DFT results

r2SCAN+rVV10 gives a t-ZrO2 (001) slab in vacuum (P42/nmc, 6 cation layers) (indexing cell 3.6 × 3.6 × 5.2 Å, biaxial strain: +3%, adsorbates: none, symmetry: constrained) (remark: not checked against measurements) an energy of the equally strained parent crystal relative to the unstrained bulk monoclinic (P21/c) phase of 166.0 meV per cation.
r2SCAN+rVV10 predicts that an unsupported (101) nanosheet comprising 8 cationic layers of orthorhombic Pca21-HfO2 (polar axis along c, under +3% biaxial strain, clean surfaces) (remark: not checked against measurements) has an energy of the equally strained parent crystal relative to the unstrained bulk monoclinic (P21/c) phase of 114.6 meV per cation.
one-shot HSE06 on r2SCAN+rVV10 orbitals and geometries predicts that a free-standing (001) film of 6 cation layers cut from polar orthorhombic (Pca21) Hf0.5Zr0.5O2 (polar axis c, Hf and Zr in alternate planes, at -1.5% biaxial strain, bare, faces named by its polarization as cut) (remark: not checked against measurements) has an energy of the equally strained parent crystal relative to the unstrained bulk monoclinic (P21/c) phase of 88.9 meV per cation.